DFT results

GGA-PBEsol gives tetragonal ZnBeLi2Sb2 (space group P-4m2) a calculated bandgap energy of 0.74 eV.

LDA (VWN) gives orthorhombic CoSi (space group Pnma) ((001)-plane biaxial strain: +2.4%) a calculated bandgap energy of 0.00 eV.

DD-RSH-CAM predicts that tetragonal ScMgNO (space group P4/mmm) (+2.4% axial strain in the [001] direction) has a calculated bandgap energy of 2.32 eV.

SCAN+rVV10 gives tetragonal GaIr2Mg (space group P4/mmm) ((100)-plane biaxial strain: +1.5%) a calculated bandgap energy of 0.00 eV.